Simulation summary

Crystal & Symmetry & Theory & Remark & Calculated reach of empty surface states into the gap [eV] & Calculated reach of filled surface states into the gap [eV] & Calculated part of the gap that surface states fill [eV] \\
\hline
MgTiN2 & R-3m, No. 166 & a search for surface states (r2SCAN) & - & 0.00 & 0.00 & 0.00 \\
zinc-blende GeSi & F-43m & a search for surface states (r2SCAN) & - & 0.64 & 0.00 & 0.64 \\
stannite Cu2CdSiTe4 & I-42m & a search for surface states (r2SCAN) & - & 0.00 & 0.00 & 0.00 \\
InGaBr4 & P2/c, No. 13 & a search for surface states (r2SCAN+rVV10) & may differ on a face or cut of like energy & 0.00 & 0.00 & 0.00 \\
AlSb & F-43m & a search for surface states (r2SCAN+rVV10) & - & 0.55 & 0.00 & 0.55 \\
BeGeAsP & Cc, No. 9 & a search for surface states (r2SCAN) & may differ on a face or cut of like energy & 0.42 & 0.00 & 0.42 \\
Tl2Hg3Te4 & C2/c & a search for surface states (r2SCAN+rVV10) & - & 0.00 & 0.00 & 0.00 \\
In2AlP3 & I-4m2, No. 119 & a search for surface states (r2SCAN+rVV10) & may differ on a face or cut of like energy & 0.37 & 0.00 & 0.37 \\